Computed values

| compound | symmetry | functional | remark | formation energy from the elements [eV/atom] | experiment |
|---|---|---|---|---|---|
| cubic molybdenum monocarbide | Fm-3m | PBEsol | - | 0.07 | MoC (phase not stated): formation enthalpy = -2 kcal/mol, or -0.0434 eV/atom (298 K) |
| CuBiSe2 | R-3m | LDA | - | -0.15 | CuBiSe2 (phase not stated): formation enthalpy = -105.9 kJ/mol, or -0.2744 eV/atom (298 K, EMF) |
| CrTiRu2O8 | P2/m | PBE | doubtful | -1.63 | - |
| Sr3ZrTi2O9 | P4/mmm | MACE-MPA-0 (machine-learned potential) | - | -3.29 | - |
| ReVS4 | P-6m2 | PBEsol | doubtful: it includes the strain energy of another functional's geometry | -0.70 | - |
| Cd6SeSTe4 | P3 | r²SCAN | - | -0.61 | - |
| Cs4PbCTe | R3m | PBEsol+D3(BJ) | doubtful: it includes the strain energy of another functional's geometry | 0.16 | - |
| Tl2AuCoF6 | P-1 | PBE+U | - | -1.87 | - |
| HfZr2TiS8 | P3m1 | PET-OMat-S (machine-learned potential) | doubtful: it includes the strain energy of another functional's geometry | -1.47 | - |
| Ge5C7 | Cm | PBEsol | - | 0.80 | - |
| PtPd4CoSi3 | Pm | RPBE | - | -0.50 | - |
| TiPtSe4 | P-3m1 | LDA | doubtful: it includes the strain energy of another functional's geometry | -0.74 | - |
| Hf2ZrSiSe8 | Cm | MACE-MPA-0 (machine-learned potential) | - | -0.90 | - |
| W3MoO12 | Amm2 | PBEsol | - | -2.15 | - |
| Ba2TaSnO6 | P4/mmm | SevenNet-l3i5 (machine-learned potential) | - | -2.55 | - |
| BaEu4Cl10 | I4/mmm | PBE+U | - | -2.90 | - |
| MgHfTa2O8 | C2 | PBE | - | -2.98 | - |
| Na2VNbO6 | Fm-3m | r²SCAN | - | -2.57 | - |
| In2Al5As7 | I-4m2 | PBE+D3 | doubtful: it includes the strain energy of another functional's geometry | -0.40 | - |
| Al6WO12 | R-3 | MS2 | doubtful: it includes the strain energy of another functional's geometry | -2.75 | - |
| MgSn5O6 | Cm | SevenNet-l3i5+D3(BJ) (machine-learned potential) | - | -1.51 | - |
| BaSrZrGeO6 | F-43m | MACE-MPA-0 (machine-learned potential) | - | -2.88 | - |
| Cs3AuTe | P63/mmc | PBEsol | - | -0.42 | - |
| SnS2O6 | Pa-3 | PBEsol | - | -1.32 | - |